At the optB88-vdW//rev-vdW-DF2 level, cleavage of chlorine from surface-bound SiBrCl2, with SiBrCl and Cl both staying adsorbed, on tetragonal MoSi2(112) terminated by silicon (remark: not checked against measurements) shows a ΔrE for separately adsorbed species of -0.28 eV.
According to optB88-vdW//r²SCAN+rVV10, the reaction Ru(PhEt)(Et-chd·H)* + H2 → RuH(PhEt)* + Et-chd·H2 on Cu2O(100) with 5.6 bridging OH per nm² (a model of copper's native oxide), carrying the product of O-H* + Ru(PhEt)(Et-chd) → O-Ru(PhEt)(Et-chd·H)* (1.43 nm² cell) (remark: not checked against measurements) has a reaction energy from the separated reactants to the separated products of -0.63 eV.
At the rev-vdW-DF2 on r²SCAN+rVV10 geometries level, the reaction Si-Si + H2 → Si-H + H-Si of one molecule with one Si-Si bond in a-Si:H with C_H = 10 at.% (simulation cell: H12Si108) (single site chosen for low TS energy: bond length 2.34 Å, attacked Si bound to 4 Si, leaving Si bound to 4 Si at 93°, 104° and 139° to the reacting bond) (remark: the same calculation in r2SCAN+rVV10 missed its lab check on reaction energies; a learned potential made the glass; some cells of the glass have a lower form) shows a reaction energy ΔE referenced to the isolated molecule and the bare glass, negative if favorable of 0.28 eV.
According to r²SCAN+rVV10, the reaction Ru(tmm)(CO)3 → Ru(tmm)(CO)2* + CO (Ru(tmm)(CO)3 = tricarbonyl(trimethylenemethane)ruthenium) at a full inhibitor layer of 1,3-dimethylimidazol-2-ylidene (bound by IMe + H* → C5H9N2*; 0.7 per nm²) on methylated amorphous SiO2 (a model of SiOCH), with 2.8 Si-CH3 and 1.4 OH per nm² (1.45 nm² cell) (remark: not checked against measurements; one patch of a glass that a learned potential made; the slab may have a lower form) has a reaction energy before product desorption, relative to the separated reactants of 0.77 eV and a reaction energy from the separated reactants to the separated products of 0.97 eV.
At the optB88-vdW//rev-vdW-DF2 level, the bond-breaking step CH4* → CH3* + hydrogen adatom on iridium (111) with a preadsorbed CH density of 7.8 nm⁻² (simulation cell of 1.03 nm² in the surface plane) (remark: not checked against measurements) shows a ΔrE for separately adsorbed species of 0.38 eV.
According to RPBE//rev-vdW-DF2, the reaction SiH3SiH* → SiH3* + SiH* on Si-terminated IrSi(011) (axes b < a < c) (remark: not checked against measurements) has a ΔrE for separately adsorbed species of -0.86 eV.
According to rev-vdW-DF2//r²SCAN+rVV10, the reaction Si-H* + SiHCl3 → Si-SiHCl2* + HCl on Si(110) surface with each topmost Si atom capped by one hydrogen atom (lateral cell area: 1.25 nm²) (remark: not checked against measurements) has a reaction energy before product desorption, relative to the separated reactants of 0.49 eV, a reaction energy from the separated reactants to the separated products of 0.71 eV, a reaction energy from the separated reactants to the separated products, with the surface annealed of 0.61 eV and an E_des of the gaseous product of 0.22 eV.
At the RPBE//rev-vdW-DF2 level, SiH4* dissociation to SiH3* + H* on Si/Mo(110) with 10.7 Si atoms/nm² (simulation cell of 1.12 nm² in the surface plane) (remark: not checked against measurements) shows a ΔrE for separately adsorbed species of -0.99 eV.
According to optB88-vdW//rev-vdW-DF2, dissociation of adsorbed CCCC into 2 adsorbed C2 on the Si-terminated NbSi2(10-12) surface (remark: not checked against measurements) has a ΔrE for separately adsorbed species of 1.01 eV.
At the RPBE//r²SCAN+rVV10 level, the reaction HexSH → C6H13S* + H* (HexSH = hexanethiol) on bare Ru(0001) (1.01 nm² cell) (remark: not checked against measurements) shows a reaction energy before product desorption, relative to the separated reactants of -1.66 eV.
According to HSE06-D3(BJ)//r²SCAN+rVV10, the ligand transfer F* + SiCl4 → Cl* + SiFCl3, which hands Cl to the added Al atom (originally bonded to 5 F; already with 2 Cl in place of as many F) on α-AlF3(01-12) decorated with a single added AlF3 unit (lateral cell area of 1.92 nm²) (remark: not checked against measurements; other bonds change too) has an E(adsorbed products) − E(separated reactants) of -0.69 eV.
At the RPBE//r²SCAN+rVV10 level, the reaction O-H* + Si2Cl6 → O-Si(SiCl3)Cl2* + HCl (first ligand exchange; SiCl3 = trichlorosilyl) on monoclinic HfO2(001) ALD starting surface with 7.6 bridging hydroxyls (OH) per nm² (1.06 nm² slab cell) (remark: not checked against measurements; other bonds change too) shows a reaction energy from separated reactants to separated products of 0.30 eV, a reaction energy excluding product desorption (separated reactants to adsorbed products) of 1.03 eV and a desorption energy of the gas-phase product of -0.73 eV.